Computed values

At the DFT-r2SCAN level, a freestanding 1.08-nm-thick (111)-oriented thin film of rhodium silicide (P2₁3) (16 atomic planes, top and bottom surfaces differ, upper one terminated by Rh and cut 0.81 Å above the nearest underlying Si plane) (remark: this method missed its lab check on elements' work functions) shows a mean work function φ (upper and lower surfaces) of 4.87 eV. At the rev-vdW-DF2 level, an ordered monolayer of the thiol C11H22S (R-SH → RS* + H*, R = undec-10-enyl, H* on a surface anion) on alpha-phase Al₂O₃ with a clean exposed (0001) plane (Γ = 2.56 molecules nm⁻², 1/cell) shows a number of gauche dihedrals in the tail chains of 0 per cell, a mean count of surface attachment bonds of 1 per molecule and a molecule–substrate bond length d(S–Al) of 2.21 Å. At the scalar-relativistic Hartree-Fock level, the isolated neutral Xe–Tl diatomic system (ΔE = E_pair − ΣE_atom, lowest electronic state identified) (remark: not checked against measurements) shows an interatomic potential at 0.9 Å of 611.7 eV, an interatomic potential at 1 Å of 391.2 eV and an interatomic potential at 1.1 Å of 253.5 eV. According to transition-state theory on ωB97M-V//r2SCAN+rVV10, the reaction O-H* + Mn(EtCp)2 → O-Mn(EtCp)* + EtCpH (first ligand exchange) on α-cristobalite SiO₂(101) with single silanols (one OH per surface Si) at 4.9 per nm² (1.63 nm² surface cell) (remark: r2SCAN+rVV10 missed its lab check on barriers; a higher saddle may lie on the way; a spin crossing wasn't calculated; the products lie above the transition state) has a log10(k/s⁻¹) from the adsorbed state at 100 °C of 8.1, a log10(k/s⁻¹) from the adsorbed state at 200 °C of 9.4, a log10(k/s⁻¹) from the adsorbed state at 300 °C of 10.2 and a log10(k/s⁻¹) from the adsorbed state at 400 °C of 10.7. According to RPBE//rev-vdW-DF2, the reaction Mo(C6H6)2* → Mo(cyclo[CCHCHCHCHCH])(C6H6)* + H* on Mo(110) precovered with 4.6 NH per nm² (surface cell area 1.75 nm²) (remark: the reactant is unbound in this method, so this means little) has an E_a from the adsorbed reactant of 0.87 eV. At the DFT-r2SCAN level, hydrogen in an interstitial position (Hᵢ) in ruthenium monosilicide (Pm-3m) (lowest-energy site, H coordinated by 2 Ru and 2 Si) shows a lowest of the three local vibrational mode energies of H (host atoms fixed) of 98 meV, an intermediate ħω of the three localized H modes in a rigid host lattice of 135 meV and a ħω_max of the three H modes (fixed host) of 220 meV. At the ωB97M-V//PBE0-D3(BJ) level, the gas-phase reaction CH3CH(CH3)NCH2 → CH3CHNCH2 + CH3 (remark: not checked against measurements) shows an enthalpy of reaction at 298 K of 314.2 kJ mol⁻¹. At the DFT-r2SCAN level, an O atom (bonded to 2 In, 1 Ga and 1 Zn; 2.98 Å from the defect) at an O vacancy (charge +2; the missing O was bonded to 3 In and 1 Zn; nearest metals Zn at 2.1 Å, In at 2.2 Å, In at 2.8 Å, In at 2.9 Å and Ga at 3.1 Å) in amorphous In-Ga-Zn-O (In:Ga:Zn = 2:1:1) (remark: such values missed their lab check; a learned potential made the glass; includes a lasting rearrangement of the glass) shows a ¹⁷O quadrupolar coupling constant C_Q of 2.04 MHz and an asymmetry parameter η of the electric field gradient tensor of 0.51. At the r2SCAN-D4/SMD//B3LYP-D4 level, Y–O bond cleavage by H₃PO₄ in the yttrium silicate cluster model Y(OH)₂(H₂O)-OSi(OH)₃ in aqueous solution (plus 3 explicit H2O, etchant conc. 1 M, route beginning with attachment of the incoming group to the metal) (remark: this method missed its lab check; rough, as its top isn't a saddle; the metal has fewer neighbors than in many solids, so may react far more easily than its film; the metal may hold too few waters; ωB97M-V's barriers on metals are below measured ones; forms with a further bridge, which can be much lower, were left out) shows a ΔG‡(25 °C, largest rise from reactants or any earlier minimum, incl. off-path) of 44.7 kJ mol⁻¹ and a log₁₀(k_TST/s⁻¹) per bond (25 °C, [etchant] = 1 M) of 5.0. According to DFT-r2SCAN, an O atom (bonded to 1 In and 2 Zn; 2.64 Å from the defect) at an O vacancy holding one H (charge +1; as H on metal; the missing O was bonded to 2 In and 2 Zn; nearest metals Zn at 2.0 Å, In at 2.2 Å, Zn at 2.2 Å, In at 2.3 Å and Ga at 3.7 Å) in amorphous In-Ga-Zn oxide (In:Ga:Zn = 5:1:6) (remark: such values missed their lab check; a learned potential made the glass) has a ¹⁷O quadrupolar coupling constant C_Q of 4.24 MHz and an asymmetry parameter η of the electric field gradient tensor of 0.89. At the transition-state theory on ωB97M-V//r2SCAN+rVV10 level, the reaction OH* + AcOH → OAc* + H2O (AcOH = acetic acid) on amorphous MoO3 with 4.1 OH per nm² (a model of molybdenum's native oxide) (1.46 nm² cell, gas at 10 Pa) (remark: not checked against measurements; one patch of a glass that a learned potential made) shows an E_A (Arrhenius) for volatile product desorption at 250 °C of 0.43 eV and a lg(k_des/s⁻¹) for gaseous product desorption, T = 250 °C of 12.5. According to HSE06 on r2SCAN geometries, an O atom (bonded to 2 In and 1 Ga; 2.27 Å from the defect) at an O vacancy (charge +2; the missing O was bonded to 2 In and 1 Ga; nearest metals Ga at 1.8 Å, In at 2.5 Å, In at 2.6 Å, In at 2.9 Å and In at 3.4 Å) in amorphous In-Ga-O with In:Ga = 2:1 (remark: such values missed their lab check; a learned potential made the glass; includes a lasting rearrangement of the glass) has a ¹⁷O quadrupolar coupling constant C_Q of 4.59 MHz. According to DFT-HSE06, interstitial O in a stack of monoclinic HfO₂(010) sandwiched between Pt(111) electrodes (separation of 1.9 Å from the electrode's top atomic plane facing interface 1, areal concentration 9.4×10¹³ cm⁻²) (remark: one site in one model; run without spin; not checked against measurements) has a defect formation energy at the electrode Fermi level, referenced to O₂ molecules of -2.20 eV. According to r2SCAN+rVV10, the reaction CH3* → CH2* + H* (decomposition of an adsorbed fragment; the group's H moves to a surface C atom that is two bonds from its site) at two neighbouring top atoms (C-CH3 and bare C) on otherwise H-covered diamond(111) (0.88 nm² supercell) has a zero-point correction to the activation barrier of -0.15 eV and a zero-point correction to the reaction energy of -0.06 eV. At the LC-ωPBE-D3(BJ)/SMD//B3LYP-D4 level, aqueous Ge–Ge bond scission in the Ge model cluster GeH₂(OH)–GeH₃ by HF (associative pathway, 3 additional explicit waters, etchant concentration 1 mol/L) (remark: this method missed its lab check; no saddle was found, so a constrained structure stands in for it; in ωB97M-V/SMD it lies below a neighboring minimum, so is no barrier from that side) shows a ΔG(TS2, Ge–Ge cleavage) vs. separated reactants at 25 °C of 155.3 kJ mol⁻¹. According to ωB97M-V//ωB97X-D3(BJ), the product complex of the gas-phase ligand exchange InF3 + AlH3 → InHF2 + AlH2F (singlet) (remark: not checked against measurements) has an enthalpy change from the free reactants at 298 K of -377.0 kJ mol⁻¹.